{"formula": "O-covered Ag(100) at a coverage of 12.0 O atoms/nm², starting from the clean surface", "case": "surface area of 1.33 nm² per cell", "xc": "r2SCAN+rVV10", "remark": "a rebuilt layer, which a real surface needn't reach", "⟨q_Bader⟩ before modification, surface Ag sites taking up 2 added O [e]": 0.00, "mean Bader charge of surface Ag bonded to 2 added O, after modification [e]": 0.44, "mean interatomic distance, prior to modification, along the Ag–Ag back bonds that stay intact, for surface Ag binding 2 added O [angstrom]": 2.875, "mean d(Ag–Ag) of intact back bonds, post-modification, surface Ag with 2 added O [angstrom]": 3.034}